Calculated properties

Be2CsH2P in Cmcm was studied in r2SCAN shifted to the HSE06 gap, where its refractive index at long wavelengths equals 2.07, its electronic permittivity equals 4.30, its refractive index at 589 nm equals 2.16, its birefringence at long wavelengths equals 0.084, its birefringence at 589 nm equals 0.106 and its Abbe number equals 17. Within r2SCAN meta-GGA, TaV5Pt2 in P-4m2 is found to have an elastic constant (C11) of 416 GPa, an elastic constant (C12) of 101 GPa, an elastic constant (C13) of 113 GPa, an elastic constant (C33) of 398 GPa, an elastic constant (C44) of 87.9 GPa and an elastic constant (C66) of 97.1 GPa. Ge4Zr5 in P63/mcm was studied in r2SCAN meta-GGA, where its shear modulus equals 85.6 GPa, its Young's modulus equals 210 GPa, its Poisson ratio equals 0.23, its density equals 7.22 g/cm³, its hydrostatic bulk modulus equals 129 GPa and its universal anisotropy index equals 0.01. Within r2SCAN+rVV10, CrLiRb2S4 in Fddd is found to have a nearest neighbours (Cr–S) of 2.12 Å, a nearest neighbours (Li–S) of 2.35 Å and a nearest neighbours (Rb–S) of 3.35 Å. Cr3VW in Cmcm was studied in r2SCAN meta-GGA (remark: metallic, and in good metals electrons carry most of the heat), where its bulk over shear modulus equals 1.50, its longitudinal sound speed equals 5.61 km/s, its transverse sound speed equals 3.33 km/s, its mean sound speed equals 3.69 km/s, its Debye temperature equals 465 K and its minimum lattice thermal conductivity equals 1.2 W/(m K). Within r2SCAN meta-GGA, AgIn3Mg3Pd2 in P-62m is found to have a quadrupole coupling size (Pd) of 23.6 MHz, a highest NQR line (Pd) of 7.07 MHz, a field gradient Vzz (Ag) of 4.69 ×10²¹ V/m², a field gradient's asymmetry (Ag) of 0.00, a field gradient Vzz (In) of 10.5 ×10²¹ V/m² and a field gradient's asymmetry (In) of 0.02. Within r2SCAN meta-GGA, AlCaPd in Pbcm is found to have a plasma frequency of 3.84 eV, a rms Fermi velocity of 5.80 ×10⁵ m/s, a resistivity times mean free path of 21.0 ×10⁻¹⁶ Ω m², a lowest plasma frequency of 2.41 eV, a highest plasma frequency of 5.03 eV and a resistivity times mean free path along best axis of 13.8 ×10⁻¹⁶ Ω m². CsSnTe3Y in P21/m was studied in r2SCAN+SOC, where its valence spin splitting equals 0.00 meV, its valence spin splitting coefficient α equals 0.00 eV Å, its conduction spin splitting equals 0.00 meV and its conduction spin splitting coefficient α equals 0.00 eV Å. Within r2SCAN meta-GGA, Ba2O6TaY in C2/m is found to have an energy above hull of 0.0 meV/atom, a cohesive energy of 6.80 eV/atom, a density of 7.05 g/cm³ and a formation energy with spin-orbit coupling of -3.476 eV/atom. CLa6S5 in C2/m was studied in HSE06 hybrid DFT, where its calculated band gap equals 0.00 eV. Within r2SCAN meta-GGA, BaAg3Si2 in C2/m is found to have a colour CIELAB (L*) of 73, a colour CIELAB (a*) of 3, a colour CIELAB (b*) of 7 and a colour CIELAB (C*) of 8. InIrSr in Pnma was studied in r2SCAN meta-GGA, where its mean Bader charge (Sr) equals 1.32 e, its mean Bader charge (Ir) equals -1.60 e and its mean Bader charge (In) equals 0.27 e.